Formula, Case, Method, Remark, Result
breaking of the silicon-silicon bond in SiH2(SiH3)-SiH3 (a molecular model of silicon) by the HF2⁻ ion in water, "3 added explicit waters, c(etchant) = 1 mol/L, along the associative path", DLPNO-CCSD(T)/CBS//B3LYP-D4 plus ωB97M-V/SMD solvation, "this method missed its lab check; the change with temperature is unreliable; rough, as its top isn't a saddle", "log10 of the Eyring rate per bond in s⁻¹ (80 °C, 1 mol/L of etchant) -6.1"
aqueous cleavage of the Si-N bond of Si(NH2)3-NH2 (a cluster model of silicon nitride) by HO2⁻ (keeping its O-O bond), "3 added explicit waters, c(etchant) = 1 mol/L, along the associative path", DLPNO-CCSD(T)/CBS//B3LYP-D4 plus ωB97M-V/SMD solvation, this method missed its lab check; the change with temperature is unreliable; ωB97M-V's Si-N barriers are far below those from measured etch rates, "log10 of the Eyring rate per bond in s⁻¹ (80 °C, 1 mol/L of etchant) 3.6"
"attack by H2O2, with retention of its O–O bond, that ruptures the Si–O bond of a Si(OH)F2-OSiH3 cluster representing SiO2 in aqueous medium", "3 added explicit waters, c(etchant) = 1 mol/L, along the associative path", LC-ωPBE-D3(BJ)/SMD//B3LYP-D4, this method missed its lab check; the change with temperature is unreliable, "log10 of the Eyring rate per bond in s⁻¹ (80 °C, 1 mol/L of etchant) 0.2"
the aqueous cleavage of the Si-H bond of SiH(SiH3)2-H (a cluster model of silicon) by HF2⁻, "1 further explicit water, etchant at 1 mol/L, associative path", r²SCAN-D4/SMD//B3LYP-D4, "this method missed its lab check; the change with temperature is unreliable; B3LYP-D4 and ωB97M-V disagree, so the saddle may be misplaced; with so few waters the separated reactants lie too high, so the etchant seems too reactive", "log10 of the Eyring rate per bond in s⁻¹ (80 °C, 1 mol/L of etchant) -1.1"
aqueous cleavage of the Si-H bond of Si(OSiH3)(SiH3)(OH)-H (a cluster model of silicon with oxygen) by HF, "3 added explicit waters, c(etchant) = 1 mol/L, along the associative path", DLPNO-CCSD(T)/CBS//B3LYP-D4 plus ωB97M-V/SMD solvation, this method missed its lab check; the change with temperature is unreliable, "log10 of the Eyring rate per bond in s⁻¹ (80 °C, 1 mol/L of etchant) -0.3"
the aqueous cleavage of the Si-N bond of Si(OH)3-N(SiH3)2 (a cluster model of silicon nitride) by F⁻, "3 further explicit waters, etchant at 1 mol/L, associative path", DLPNO-CCSD(T)/CBS//B3LYP-D4 plus ωB97M-V/SMD solvation, this method missed its lab check; the change with temperature is unreliable; ωB97M-V's Si-N barriers are far below those from measured etch rates, "log10 of the Eyring rate per bond in s⁻¹ (80 °C, 1 mol/L of etchant) -1.9"
aqueous oxidation of the Si-Si bond of SiH(OSiH3)(SiH3)-SiH3 (a cluster model of silicon's native oxide) by HO2⁻, "stepwise oxidation mechanism, 3 additional explicit waters, etchant concentration 1 mol/L", ωB97M-V/C-PCM//B3LYP-D4, this method missed its lab check; the change with temperature is unreliable, "log10 of the Eyring rate per bond in s⁻¹ (80 °C, 1 mol/L of etchant) 7.2"
the aqueous cleavage of the Si-Ge bond of Si(GeH3)2(OH)-GeH3 (a cluster model of SiGe) by F⁻, "3 further explicit waters, etchant at 1 mol/L, associative path", ωB97M-V/C-PCM//B3LYP-D4, this method missed its lab check; the change with temperature is unreliable; ωB97M-V's barriers for Ge and SiGe are far above those from measured etch rates, "log10 of the Eyring rate per bond in s⁻¹ (80 °C, 1 mol/L of etchant) 6.0"
aqueous cleavage of the Si-P bond of SiH2(OH)-PH2 (a cluster model of phosphorus-doped silicon) by F⁻, "3 added explicit waters, c(etchant) = 1 mol/L, along the associative path", r²SCAN-D4/SMD//B3LYP-D4, this method missed its lab check; the change with temperature is unreliable, "log10 of the Eyring rate per bond in s⁻¹ (80 °C, 1 mol/L of etchant) 5.7"
oxidative attack of H2O2 on the In–Sb bond of the InCl2(H2O)–SbH2 cluster model of InSb in water, "stepwise oxidation mechanism, 3 additional explicit waters, etchant concentration 1 mol/L", ωB97M-V/C-PCM//B3LYP-D4, "this method missed its lab check; the change with temperature is unreliable; B3LYP-D4 and ωB97M-V disagree, so the saddle may be misplaced; probably too high, as this functional overestimates saddles with a long O-O bond; the metal has fewer neighbors than in many solids, so may react far more easily than its film; the metal may hold too few waters; ωB97M-V's barriers on metals are below measured ones", "log10 of the Eyring rate per bond in s⁻¹ (80 °C, 1 mol/L of etchant) -6.2"
the aqueous cleavage of the Si-Si bond of SiH2(SiH3)-SiH3 (a cluster model of silicon) by two HF, "3 further explicit waters, etchant at 1 mol/L, its parts already together, direct path with no adduct", PBE0-D3(BJ)/SMD//B3LYP-D4, this method missed its lab check; the change with temperature is unreliable, "log10 of the Eyring rate per bond in s⁻¹ (80 °C, 1 mol/L of preassociated etchant) -7.2"
"Si-Br cleavage in SiH2(SiH3)-Br by F⁻ (halogen-etched Si cluster model, aqueous)", "3 added explicit waters, c(etchant) = 1 mol/L, along the associative path", LC-ωPBE-D3(BJ)/SMD//B3LYP-D4, "this method missed its lab check; the change with temperature is unreliable; rough, as its top isn't a saddle", "log10 of the Eyring rate per bond in s⁻¹ (80 °C, 1 mol/L of etchant) 6.5"
"attack by H2O2, with retention of its O–O bond, that ruptures the In–O bond of an In(OH)2(H2O)-OIn(OH)2(H2O) cluster representing In2O3 in aqueous medium", "explicit solvation by 3 further H2O, 1 mol dm⁻³ etchant, mechanism in which the metal first coordinates the new ligand", PBE0-D3(BJ)/SMD//B3LYP-D4, "this method missed its lab check; the change with temperature is unreliable; the metal has fewer neighbors than in many solids, so may react far more easily than its film; the metal may hold too few waters; ωB97M-V's barriers on metals are below measured ones; forms with a further bridge, which can be much lower, were left out", "log10 of the Eyring rate per bond in s⁻¹ (80 °C, 1 mol/L of etchant) 7.3"
wet-etch step in which aqueous HF2⁻ cleaves the SiC or SiCO model cluster Si(OH)2F-CH2SiH3 at the Si-C bond, "3 added explicit waters, c(etchant) = 1 mol/L, along the associative path", r²SCAN-D4/SMD//B3LYP-D4, this method missed its lab check; the change with temperature is unreliable, "log10 of the Eyring rate per bond in s⁻¹ (80 °C, 1 mol/L of etchant) -6.6"
aqueous reaction of [GeF4-F]⁻ with OH⁻ that breaks the Ge–F bond, "3 added explicit waters, c(etchant) = 1 mol/L, along the associative path", ωB97M-V/C-PCM//B3LYP-D4, this method missed its lab check; the change with temperature is unreliable; continuum solvation is poor at so high a charge, "log10 of the Eyring rate per bond in s⁻¹ (80 °C, 1 mol/L of etchant) 3.2"
"Y silicate Y-O bond cleavage by H3PO4 (Y(OH)2(H2O)-OSi(OH)3 cluster, water as solvent)", "explicit solvation by 3 further H2O, 1 mol dm⁻³ etchant, mechanism in which the metal first coordinates the new ligand", ωB97M-V/C-PCM//B3LYP-D4, "this method missed its lab check; the change with temperature is unreliable; rough, as its top isn't a saddle; the metal has fewer neighbors than in many solids, so may react far more easily than its film; the metal may hold too few waters; ωB97M-V's barriers on metals are below measured ones; forms with a further bridge, which can be much lower, were left out", "log10 of the Eyring rate per bond in s⁻¹ (80 °C, 1 mol/L of etchant) -1.2; log10 of the Eyring rate per bond in s⁻¹ (160 °C, 1 mol/L of etchant) 1.3"
"Si-H scission by OH⁻ (aq., Si(OSiH3)2(SiH3)-H cluster for native Si oxide)", "3 added explicit waters, c(etchant) = 1 mol/L, along the associative path", ωB97M-V/C-PCM//B3LYP-D4, this method missed its lab check; the change with temperature is unreliable, "log10 of the Eyring rate per bond in s⁻¹ (80 °C, 1 mol/L of etchant) 5.1"
aqueous oxidation of the Si-Si bond of SiH3-SiH3 (a cluster model of silicon) by peracetic acid, "extra explicit H2O: 3, etchant: 1 mol/L, mechanism: one-step oxidation", DLPNO-CCSD(T)/CBS//B3LYP-D4 plus ωB97M-V/SMD solvation, this method missed its lab check; the change with temperature is unreliable, "log10 of the Eyring rate per bond in s⁻¹ (80 °C, 1 mol/L of etchant) -5.5"
aqueous oxidation of the Si-H bond of Si(SiH3)3-H (a cluster model of silicon) by H2O2 with HCl, "+3 explicit H2O, [preassociated etchant] = 1 M, one-step oxidation", PBE0-D3(BJ)/SMD//B3LYP-D4, this method missed its lab check; the change with temperature is unreliable, "log10 of the Eyring rate per bond in s⁻¹ (80 °C, 1 mol/L of preassociated etchant) -5.9"
the aqueous oxidation of the Ge-Si bond of Ge(SiH3)2F-SiH3 (a cluster model of SiGe) by H2O2, "3 further explicit waters, etchant at 1 mol/L, multistep oxidation", r²SCAN-D4/SMD//B3LYP-D4, this method missed its lab check; the change with temperature is unreliable; ωB97M-V's barriers for Ge and SiGe are far above those from measured etch rates, "log10 of the Eyring rate per bond in s⁻¹ (80 °C, 1 mol/L of etchant) 0.2"
the aqueous oxidation of the Si-Si bond of Si(OH)3-SiH3 (a cluster model of silicon) by HO2⁻, "2 further explicit waters, etchant at 1 mol/L, multistep oxidation", PBE0-D3(BJ)/SMD//B3LYP-D4, this method missed its lab check; the change with temperature is unreliable, "log10 of the Eyring rate per bond in s⁻¹ (80 °C, 1 mol/L of etchant) 8.3"
aqueous oxidation of the Si-Si bond of SiH-Si under the dimer of a nine-atom cage cut from Si(100) and capped with H (a cluster model of silicon) by H2O2, "stepwise oxidation mechanism, 3 additional explicit waters, etchant concentration 1 mol/L", PBE0-D3(BJ)/SMD//B3LYP-D4, this method missed its lab check; the change with temperature is unreliable, "log10 of the Eyring rate per bond in s⁻¹ (80 °C, 1 mol/L of etchant) -5.6"
cleavage of the Ta–O bond by NH3 in water for the TaO(OH)2-OTaO(OH)2 cluster model of Ta2O5, "explicit solvation by 3 further H2O, 1 mol dm⁻³ etchant, mechanism in which the metal first coordinates the new ligand", PBE0-D3(BJ)/SMD//B3LYP-D4, "this method missed its lab check; the change with temperature is unreliable; the metal has fewer neighbors than in many solids, so may react far more easily than its film; the metal may hold too few waters; ωB97M-V's barriers on metals are below measured ones; forms with a further bridge, which can be much lower, were left out", "log10 of the Eyring rate per bond in s⁻¹ (80 °C, 1 mol/L of etchant) 3.4"
Si-N bond breaking by H2O in the water-solvated Si(NH2)3-N(CH3)SiH3 cluster model of SiCN, associative reaction in pure water with 3 more waters included explicitly, ωB97M-V/C-PCM//B3LYP-D4, "this method missed its lab check; the change with temperature is unreliable; probably overstates the barrier, as another protonated group would leave first; ωB97M-V's Si-N barriers are far below those from measured etch rates", "log10 of the Eyring rate per bond in s⁻¹ (80 °C, in pure water) -2.0; log10 of the Eyring rate per bond in s⁻¹ (160 °C, in pure water) -0.9"
the aqueous cleavage of the Si-H bond of SiH2(GeH3)-H (a cluster model of SiGe) by OH⁻, "3 further explicit waters, etchant at 1 mol/L, associative path", DLPNO-CCSD(T)/CBS//B3LYP-D4 plus ωB97M-V/SMD solvation, this method missed its lab check; the change with temperature is unreliable, "log10 of the Eyring rate per bond in s⁻¹ (80 °C, 1 mol/L of etchant) 0.2"
aqueous Si–N hydrolysis of the Si(NH2)3-NH2 cluster model of SiN_x with water as the attacking species, associative reaction in pure water with 3 more waters included explicitly, LC-ωPBE-D3(BJ)/SMD//B3LYP-D4, this method missed its lab check; the change with temperature is unreliable; ωB97M-V's Si-N barriers are far below those from measured etch rates, "log10 of the Eyring rate per bond in s⁻¹ (80 °C, in pure water) 0.9; log10 of the Eyring rate per bond in s⁻¹ (160 °C, in pure water) 1.7"
hydrolytic cleavage of the silicon–carbon bond of the low-k organosilicate model compound Si(CH3)2(OH)-CH3 by H3O⁺ in aqueous acid, dissociative route in 1 M etchant with 3 extra explicit solvent waters, r²SCAN-D4/SMD//B3LYP-D4, "this method missed its lab check; the change with temperature is unreliable; probably too high, as the hydronium must stay beside the bond", "log10 of the Eyring rate per bond in s⁻¹ (80 °C, 1 mol/L of etchant) -10.1; log10 of the Eyring rate per bond in s⁻¹ (160 °C, 1 mol/L of etchant) -7.6"
NH3-assisted hydrolysis of the Si–O bond in the SiO2 cluster model Si(OH)2F-OSi(OH)3 in aqueous solution, "3 added explicit waters, c(etchant) = 1 mol/L, along the associative path", LC-ωPBE-D3(BJ)/SMD//B3LYP-D4, this method missed its lab check; the change with temperature is unreliable, "log10 of the Eyring rate per bond in s⁻¹ (80 °C, 1 mol/L of etchant) 4.7"
the aqueous oxidation of the In-P bond of In(OH)2(H2O)-PH2 (a cluster model of InP) by H2O2, "3 further explicit waters, etchant at 1 mol/L, multistep oxidation", DLPNO-CCSD(T)/CBS//B3LYP-D4 plus ωB97M-V/SMD solvation, "this method missed its lab check; the change with temperature is unreliable; the metal has fewer neighbors than in many solids, so may react far more easily than its film; the metal may hold too few waters; ωB97M-V's barriers on metals are below measured ones", "log10 of the Eyring rate per bond in s⁻¹ (80 °C, 1 mol/L of etchant) -2.4"
the aqueous cleavage of the Si-C bond of SiF3-CH3 (a cluster model of a low-k organosilicate) by acid hydrolysis with H3O⁺, "4 further explicit waters, etchant at 1 mol/L, associative path", LC-ωPBE-D3(BJ)/SMD//B3LYP-D4, "this method missed its lab check; the change with temperature is unreliable; probably too high, as the hydronium must stay beside the bond", "log10 of the Eyring rate per bond in s⁻¹ (80 °C, 1 mol/L of etchant) -13.6; log10 of the Eyring rate per bond in s⁻¹ (160 °C, 1 mol/L of etchant) -10.6"
"acid hydrolysis reaction of Si(OH)3-OSn(OH)3 with H3O⁺ (aqueous Si–O cleavage, Sn silicate cluster model)", "3 added explicit waters, c(etchant) = 1 mol/L, along the associative path", r²SCAN-D4/SMD//B3LYP-D4, "this method missed its lab check; the change with temperature is unreliable; the metal has fewer neighbors than in many solids, so may react far more easily than its film; the metal may hold too few waters; forms with a further bridge, which can be much lower, were left out", "log10 of the Eyring rate per bond in s⁻¹ (80 °C, 1 mol/L of etchant) 3.9; log10 of the Eyring rate per bond in s⁻¹ (160 °C, 1 mol/L of etchant) 5.6"
wet-chemical oxidation of the germanium–silicon bond in Ge(SiH3)F2–SiH3 (SiGe cluster model) by aqueous peracetic acid, "stepwise oxidation mechanism, 3 additional explicit waters, etchant concentration 1 mol/L", ωB97M-V/C-PCM//B3LYP-D4, this method missed its lab check; the change with temperature is unreliable; ωB97M-V's barriers for Ge and SiGe are far above those from measured etch rates, "log10 of the Eyring rate per bond in s⁻¹ (80 °C, 1 mol/L of etchant) 0.5"